First-principles data

transition-state theory with Eckart tunneling on r2SCAN-D4//ωB97X-D3(BJ) gives the gas-phase silylation GeH4 + Si2H6 → GeH3SiH3 + SiH4 (remark: not checked against measurements) a log10 of the high-pressure-limit rate constant (cm³ molecule⁻¹ s⁻¹) at 100 °C of -52.1, a log10 of the high-pressure-limit rate constant (cm³ molecule⁻¹ s⁻¹) at 200 °C of -43.7, a log10 of the high-pressure-limit rate constant (cm³ molecule⁻¹ s⁻¹) at 300 °C of -38.1 and a log10 of the high-pressure-limit rate constant (cm³ molecule⁻¹ s⁻¹) at 400 °C of -34.2.

RPBE gives a vacant Al site on the (100) surface of cubic L12 Al$_3$Lu with mixed Al/Lu termination (unreconstructed, termination with the lowest surface energy) (remark: not checked against measurements) an effective formation energy, measured from the perfectly stoichiometric bulk crystal at 300 °C of 1.09 eV.

r2SCAN+rVV10 predicts that the reaction Ru(tmm)(CO)3 → Ru(tmm)(CO)2* + CO* (Ru(tmm)(CO)3 = tricarbonyl(trimethylenemethane)ruthenium) at a full inhibitor layer of acetic acid (bound by AcOH → C2H3O2* + ½ H2; 5.6 per nm²), less one molecule per cell, on clean TiN(100) (1.78 nm² periodic slab model) (remark: not checked against measurements) has a reaction energy from the separated reactants to the adsorbed products of -0.09 eV.

ωB97M-V//PBE0-D3(BJ) gives the gas-phase reaction Mn(guan)2 → Mn(guan) + guan (guan: N,N'-diisopropyl-2-dimethylamidoguanidinato) (remark: not checked against measurements) a DH_298 (bond dissociation enthalpy) of 400.4 kJ mol⁻¹, a reaction Gibbs energy, Δ$_r$G, at T = 298 K and p = 1 bar of 333 kJ mol⁻¹, a reaction Gibbs energy, Δ$_r$G, at T = 500 K and p = 1 bar of 285 kJ mol⁻¹ and a reaction Gibbs energy, Δ$_r$G, at T = 700 K and p = 1 bar of 236 kJ mol⁻¹.

r2SCAN ΔSCF on r2SCAN+rVV10 geometries gives the fluorinated monoclinic HfO$_2$($\bar{1}$11) surface (18.3 F/nm²) (remark: its lab check passed, but had no case like this; the surface is metastable, as it has a lower form) an O 1s core-electron binding energy (CEBE) in the slab interior at ~5 Å depth, referred to vacuum and anchored to one measured line of 537.84 eV.

ωB97M-V/C-PCM//B3LYP-D4 with no outer waters and a literature proton hydration energy predicts that [Pb(HO$_2$)(H$_2$O)$_4$]⁺ = [Pb(HO$_2$)(OH)(H$_2$O)$_2$] + H$_2$O + H⁺ (aqueous) (ligand, in any protonation state: peroxide) (remark: the same calculation in ωB97M-V/SMD missed its lab check) has an acid ionization constant (pK_a) at 25 °C of 5.3.

r2SCAN-D4//PBE0-D3(BJ) predicts that the gas-phase reaction TiF4(PMe3) → TiF4 + PMe3 (remark: not checked against measurements) has a DH_298 (bond dissociation enthalpy) of 65.5 kJ mol⁻¹.

HSE06 predicts that an Fe atom at an interstitial site inside a suspended 2H-MoTe$_2$ monolayer (remark: the defect holds the carrier little better than the perfect sheet does; such values missed their lab check) has a charge-state transition level (1−/2−) referenced to the VBM of 1.88 eV, a charge-state transition level (1−/2−) under the CBM of -0.31 eV and an ε(-1/-2) − E$_{vac}$ of -3.33 eV.

PBEsol ΔSCF on r2SCAN+rVV10 geometries gives a surface O atom (bonded to Si; accepting an H bond from N, accepting an H bond from O; 0.1 Å below the adsorbate-free surface's top heavy atom) beside reacted NEt3 (turned into C6H16N (with H from the slab, with no bond to the surface)) on non-crystalline SiO$_2$ carrying 4.1 OH per nm² of surface (coverage 0.69 × 10¹⁴ cm⁻²) (remark: its lab check passed, but had no case like this; one small patch, and a learned potential made the glass; the surface is metastable, as it has a lower form; other products may be lower) a BE(O 1s) relative to E$_{vac}$ of the surface prior to adsorption (single-line experimental calibration) of 536.01 eV and an O 1s CLS relative to the substrate component of -2.15 eV.

rev-vdW-DF2 predicts that an ordered monolayer of the thiol C8H18S (R-SH → RS* + H*, R = octyl, H* on a surface anion) on bare rutile TiO2(110) (grafting density 2.61 molecules/nm², 1 per simulation cell) (remark: not checked against measurements; sensitive to the slab's thickness) has a reaction energy per molecule relative to the uncoated surface and gas-phase molecules (negative = favorable) of -1.43 eV and a reaction energy per unit area relative to the uncoated surface and gas-phase molecules (negative = favorable) of -3.7 eV/nm².

transition-state theory on rev-vdW-DF2//r2SCAN+rVV10 predicts that the reaction RuCp2 → C10H9Ru* + H* (by C-H scission; RuCp2 = bis(cyclopentadienyl)ruthenium) at a full inhibitor layer of ethanol (bound by EtOH → C2H5O* + ½ H2; 4.7 per nm²) on bare Cu(111) (1.48 nm² cell, gas at 10 Pa) (remark: not checked against measurements; an unconfirmed saddle; the inhibitors move aside, over an unknown barrier; with estimated vibrations) has an Arrhenius activation energy E$_a$ with the adsorbed state as initial state, T = 250 °C of 1.67 eV, a log10 of the forward rate constant from the adsorbed state (s⁻¹) at 250 °C of -3.4, a decadic logarithm of the reverse reaction rate constant, k in s⁻¹, at 250 °C of 8.2 and a log10 of the reactive sticking probability at 250 °C of -16.4.

HSE06 + Boltzmann transport with a constant mean free path gives tetragonal BaNi$_2$As$_2$ (space group I4/mmm, #139) (r2SCAN-relaxed structure) (remark: not checked against measurements) a transverse orbital magnetoresistance Δρ/ρ at Bλ = 100 T nm (averaged over three axes) of 1.1 %, a transverse orbital magnetoresistance Δρ/ρ at Bλ = 1000 T nm (averaged over three axes) of 32 %, a three-axis-averaged longitudinal orbital magnetoresistance at Bλ = 100 T·nm of 0.32 % and a three-axis-averaged longitudinal orbital magnetoresistance at Bλ = 1000 T·nm of 11 %.